First-principles data

formula  space group  case  theory  remark  transition level above valence band (0/-1) [eV]  transition level below conduction band (0/-1) [eV]
ordered Ga0.5Al0.5Sb  P-4m2, No. 115  Ni-on-Al substitution, alloy with an ordered atomic arrangement  r2SCAN+rVV10 with HSE06 band edges  spin-orbit coupling matters here, and is left out; less sure for a partly filled d or f shell; this method missed its lab check  0.44  0.66